Crystal & Space group & Theory & Result \\
\hline
cubic SrSnO3 & - & r2SCAN & mean Bader charge (Sr) 1.64 e; mean Bader charge (Sn) 2.63 e; mean Bader charge (O) -1.43 e \\
Pd6InSn & P4/mmm & r2SCAN & mean Bader charge (Pd) -0.29 e; mean Bader charge (In) 0.84 e; mean Bader charge (Sn) 0.89 e \\
MoCrP2 & #194 & r2SCAN & mean Bader charge (Mo) 0.89 e; mean Bader charge (Cr) 1.01 e; mean Bader charge (P) -0.95 e \\
BaSc2Ge3O10 & P21/m & r2SCAN & mean Bader charge (Ba) 1.66 e; mean Bader charge (Sc) 2.16 e; mean Bader charge (Ge) 2.47 e; mean Bader charge (O) -1.34 e \\
C10H8Cl2F4Hg2O2 & P-1 & r2SCAN+rVV10 & mean Bader charge (Hg) 0.75 e; mean Bader charge (H) 0.05 e; mean Bader charge (C) 0.42 e; mean Bader charge (O) -1.20 e; mean Bader charge (Cl) -0.51 e; mean Bader charge (F) -0.68 e \\
BaZnGeSe4 & Ama2 & r2SCAN+rVV10 & mean Bader charge (Ba) 1.50 e; mean Bader charge (Zn) 0.82 e; mean Bader charge (Ge) 1.04 e; mean Bader charge (Se) -0.84 e \\
ScPdCuSi2 & #119 & r2SCAN & mean Bader charge (Sc) 1.61 e; mean Bader charge (Pd) -0.99 e; mean Bader charge (Cu) -0.14 e; mean Bader charge (Si) -0.24 e \\
KCr2SnO8 & P1 & r2SCAN+U & mean Bader charge (K) 0.90 e; mean Bader charge (Cr) 2.18 e; mean Bader charge (Sn) 2.64 e; mean Bader charge (O) -0.99 e \\
LaBeGe2 & Cmcm & r2SCAN & mean Bader charge (La) 1.49 e; mean Bader charge (Be) 1.32 e; mean Bader charge (Ge) -1.40 e \\
Ba3BiPd2O9 & C2/c & r2SCAN & mean Bader charge (Ba) 1.62 e; mean Bader charge (Bi) 2.37 e; mean Bader charge (Pd) 1.41 e; mean Bader charge (O) -1.11 e \\
Cs2Rb3InBr6 & #12 & r2SCAN+rVV10 & mean Bader charge (Cs) 0.83 e; mean Bader charge (Rb) 0.84 e; mean Bader charge (In) 0.72 e; mean Bader charge (Br) -0.82 e \\
Ti4VN & #36 & r2SCAN & mean Bader charge (Ti) 0.78 e; mean Bader charge (V) -1.10 e; mean Bader charge (N) -2.01 e \\